Calculated properties

When Ba₂IrSi (space group P3̄m1) is calculated with r²SCAN, the mean interband ε2 from 800 to 2500 nm is 6.8.
We ran r²SCAN on TbPdSn (space group Pnma) and found that its mean interband ε2 from 800 to 2500 nm is 20.